When a neutral Si-site vacancy (site 3 of 3) in monoclinic Ti4Si3Ge in P2/m (32-atom supercell, referenced to the pure elements) is calculated with r2SCAN+D3(BJ)-ATM, the formation energy E_f is 2.26 eV.
When a neutral W-site vacancy in cubic WMo3 in Pm-3n (supercell of 32 atoms, under tungsten-rich conditions) is calculated with BEEF-vdW (remark: doubtful: it includes the strain energy of another functional's geometry), the formation energy E_f is 3.00 eV.
We ran r2SCAN+rVV10 on a neutral H-site vacancy in monoclinic LiHSe in Cc (72-atom supercell, referenced to the pure elements) (remark: doubtful: it includes the strain energy of another functional's geometry) and found that its formation energy E_f is 1.15 eV.
We ran vdW-DF on a neutral Te vacancy (site 1 of 3) in Sb2STe2 in P-1 (30-atom cell, from the pure elements) (remark: doubtful: it includes the strain energy of another functional's geometry) and found that its formation energy E_f is 1.02 eV.
When neutral interstitial Sn in orthorhombic ZrSnS3Se in Pmn21 (24-atom supercell, referenced to the pure elements) is calculated with rVV10 (remark: doubtful: the cells may differ in a second way, such as a distortion that only some of them made, so their differences needn't come from the stated change), the formation energy E_f is -0.65 eV.
We ran DFT (PBEsol) on a neutral K-site vacancy in tetragonal K2GeCl6 in I4/m (36-atom supercell, referenced to the pure elements) and found that its formation energy E_f is 5.14 eV.
We ran PET-OMat-S (machine-learned potential) on a neutral Al-on-Cu antisite in cubic ScCu2Al in Fm-3m (32-atom supercell, referenced to the pure elements) and found that its formation energy E_f is 0.31 eV.
When a neutral Co-on-Mn antisite in tetragonal MnCoSi2 in P4/mmm (32-atom supercell, referenced to the pure elements) is calculated with DFT (PBEsol), the formation energy E_f is 0.35 eV.